r2SCAN predicts that an O atom (bonded to 1 In and 2 Ga; 3.22 Å from the defect) at interstitial H (charge +1; as a hydroxyl; nearest metals In at 2.5 Å, In at 2.7 Å, Ga at 2.7 Å, Ga at 2.9 Å and In at 3.1 Å) in a-InGaZnO4 (remark: not checked against measurements; a learned potential made the glass; without the cell's charged background, about 0.2 eV higher per unit of positive charge; with the core hole its sign may differ) has an initial-state contribution to the O 1s binding energy shift from the average over O atoms in the defect-free film of 0.33 eV and a change in the atom's initial-state O 1s binding energy on introducing the defect of 0.03 eV.